Computed values

## Re1 S4 W1 (No. 59), ultrathin sheet, number of layers: 1
hybrid DFT (HSE06) results
remark: doubtful: it includes the strain energy of another functional's geometry
E_form: -0.60 eV per atom

## gray tin (Sn), calcium at a substitutional site, site fraction 1/32
PBEsol+SOC results
density of electronic states g(E) within roughly 0.4 eV on either side of the Fermi level: 0.247 states/eV per atom

## Pd3AuSn6 (R-3m)
PET-OMAD-S (machine-learned potential) results
E_form: -0.42 eV per atom

## Ag3 P1 S2 Te2 (No. 7)
r2SCAN+rVV10 results
computed electronic band gap: 1.01 eV